Computed values

Crystal & Symmetry & Case & Method & Remark & Result \\
\hline
BiGdO4 & P2_1/c & (001)-oriented surface, 3.9 Å thick film & DFT-PBEsol & - & magnetic moment 1.2 μB/atom \\
In2OY4 & P2_1/m & - & SevenNet-l3i5 (machine-learned potential) & - & formation energy -1.1 eV/atom \\
Cr4Ga & I4/m & vanadium-on-Cr substitution, 12.5% V doping & DFT-r2SCAN & - & lattice constant a 6.422 Å; lattice constant c 2.908 Å; mean distance from the doped site to its 14 nearest neighbours 2.669 Å; change in volume per atom 1.680 % \\
CoK5O2Se & P4/mmm & neutral Se vacancy (VSe), 36-site supercell, all Δμ = 0 relative to the elemental phases & vdW-DF-C09 & doubtful: it includes the strain energy of another functional's geometry & formation energy 5.2 eV \\